Computed values

TiMoGe₂Si₂ (Amm2), under uniaxial strain of +1% in the [001] direction by r2SCAN meta-GGA => cell length a 4.607 angstrom, b 4.636 angstrom, length of lattice vector c 8.212 angstrom, mass density 6.537 g/cm³, mean nearest-neighbour distance 2.665 angstrom, shortest Si nearest-neighbour distance 2.660 angstrom
CaNi₃ZnAl (P2/m), under uniaxial strain of -1.5% in the [100] direction by PBEsol+DMFT => largest paramagnetic-state d-shell local moment at long times 0.081 μB, largest unscreened (instantaneous) d-shell local moment 0.962 μB, mass enhancement m*/m 1.280